amorphous Ta₂O₅ film surface with an areal OH density of 4.7/nm², reaction O-H* + RuO4 → O-RuO3(OH)*, 1.27 nm² periodic slab, gas held at 10 Pa by transition-state theory on r2SCAN+rVV10 (remark: this method missed its lab check on sticking probabilities; a lower path may exist; one patch of a glass that a learned potential made; the slab has a lower form) => Arrhenius activation energy of the reaction from the adsorbed state (250 °C) 1.38 eV, log10 of the prefactor of the reaction from the adsorbed state in s⁻¹ (250 °C) 11.0, log10 of the rate constant of the reaction from the adsorbed state in s⁻¹ (250 °C) -2.3, log10 of the reverse rate constant in s⁻¹ (250 °C) 9.8, log10 of the forward rate per site in s⁻¹, ignoring the reverse reaction (250 °C) -7.5
electron-attachment-induced cleavage of vapor-phase ZrHF₃ into neutral ZrHF₂ and the atomic fluorine anion by CCSD(T)//ωB97X-D3(BJ) (remark: not checked against measurements) => thermochemical threshold energy at 0 K 3.53 eV
4H-silicon carbide, Hᵢ–P_{C} complex, energetically preferred configuration in each charge state by DFT (r2SCAN) (remark: the pair may not be bound; not checked against measurements) => transition level above valence band (+2/0) 0.72 eV, pressure coefficient of the transition level's height above the valence band (+2/0) -6 meV/GPa, pressure coefficient of the transition level's depth below the conduction band (+2/0) 9 meV/GPa
RuO₂ (ruthenium(IV) oxide) in P4₂/mnm by RPBE//rev-vdW-DF2 (remark: not checked against measurements; open d shells are described poorly without a U) => harmonic enthalpy of formation at 298 K (from solid Ru and O2 gas at 1 bar) -0.820 eV/atom
Si(111) with a full layer of F, one on each top Si atom, etch step (*Si)3Si• + IF5(g) → (*Si)3SiF + IF4(g) (the dangling bond taking F from IF5), 1.15 nm² supercell by r2SCAN+rVV10 (remark: not checked against measurements) => adsorption energy before reaction (negative if bound) -0.39 eV, reaction energy (from the separated reactants to the separated products) -1.68 eV, reaction energy (from the separated reactants to the adsorbed products, before desorption) -1.75 eV, desorption energy of the gaseous product 0.07 eV
clean GaN(0001) with N adatoms, strained by +3.0% in its plane, reaction 2 N (adatoms) → N2(g) (desorption of a group V dimer) at two adatoms in neighbouring hollows (bare N and bare N), not counting the cost of moving one adatom there from the 2×2 pattern, 1.11 nm² cell by transition-state theory on r2SCAN+rVV10 (remark: not checked against measurements; a spin crossing wasn't calculated; the surface rearranged as it relaxed) => log10 of the rate constant of crossing the barrier in s⁻¹ (700 °C) -1.3, log10 of the rate constant of crossing the barrier in s⁻¹ (900 °C) 1.3, log10 of the rate constant of crossing the barrier in s⁻¹ (1100 °C) 3.1
ScAl7N8 in Cm, Na on Sc's site, an ordered alloy by r2SCAN with HSE06 band edges + a polaron self-interaction correction => zero phonon line (electron capture at charge -1) 2.92 eV, relaxation energy (electron capture at charge -1) 0.65 eV, mean phonon energy (electron capture at charge -1) 77 meV, lower bound on the Huang Rhys factor (electron capture at charge -1) 8.5, classical barrier to nonradiative capture (electron capture at charge -1) 1.99 eV, emission width at 300 K (electron capture at charge -1) 0.55 eV
Sn on In's site with added H near the interface of amorphous Al2O3 on bixbyite In2O3(001), 6.6 Å into the bixbyite In2O3 from interface 1 by hybrid DFT (HSE06) (remark: one site in one model; not checked against measurements) => binding energy (positive if bound) relative to a free H atom (Fermi level at the VBM of bixbyite In2O3) 4.68 eV, binding energy (positive if bound) relative to a free H atom (Fermi level at mid-gap of bixbyite In2O3) 3.38 eV, binding energy (positive if bound) relative to a free H atom (Fermi level at the CBM of bixbyite In2O3) 2.08 eV
Al/Rh-terminated RhAl(110) with one Rh atom 2.3 Å below the surface replaced by Ti by RPBE on rescaled rev-vdW-DF2 geometries (remark: the same calculation in rev-vdW-DF2 missed its lab check on pure metals) => substitution energy (Ti taken from solid Ti, Rh returned to solid Rh) 1.50 eV, segregation energy (from the like site 4.3 Å deep, negative if this site is favored) -0.82 eV
electron-attachment-induced cleavage of vapor-phase MoH₂ into neutral MoH and the atomic hydrogen anion by ωB97M-V//ωB97X-D3(BJ) (remark: not checked against measurements) => thermochemical threshold energy at 0 K 1.68 eV
P42/nmc tetragonal ZrO₂ containing 6.25% aluminum and 6.25% vanadium on the metal sites, fully relaxed Zr₂₈Al₂V₂O₆₄ supercell, one special quasi-random structure by DFT (r2SCAN) (remark: not checked against measurements; the tetragonal cell is distorted, and is tetragonal only on average) => shortest edge of the pseudocubic cell 5.075 Å, middle edge of the pseudocubic cell 5.089 Å, longest edge of the pseudocubic cell 5.234 Å
dissociation of adsorbed SiHOCH(CH₃)₂ into adsorbed SiOCH(CH₃)₂ and adsorbed H on the Si-terminated (021) surface of C49-TiSi₂ (indexed with a < c < b) by harmonic transition-state theory on r2SCAN+rVV10//rev-vdW-DF2 (remark: the same calculation in rev-vdW-DF2 missed its lab check on barriers) => log10 of the backward rate constant in s⁻¹ (300 °C, per site at unit coverages) 5.3